Computed values

r²SCAN+rVV10 run on Fd-3m La2Sn2O7(100) on Pm-3m SrTiO3(100) finished: work of separation W_sep = 1.90 J/m², d_min (film–substrate) = 1.89 Å, dipole potential step across the interface = -1.10 eV
r²SCAN+rVV10 run on cubic KMgF₃(100) on a cubic BaSnO₃(100) substrate finished: work of separation W_sep = 2.03 J/m², d_min (film–substrate) = 1.97 Å, dipole potential step across the interface = 0.876 eV
r²SCAN+rVV10 run on trigonal CaI₂(0001) on an α-Mg₃Sb₂(0001) substrate, coincidence cell 2 finished: work of separation W_sep = 0.193 J/m², d_min (film–substrate) = 3.24 Å, dipole potential step across the interface = -0.350 eV
r²SCAN+rVV10 run on fcc Ag(111) on a cubic BAs(111)B substrate, coincidence cell 2 (remark: this method failed a lab check: work of separation) finished: work of separation W_sep = 1.46 J/m²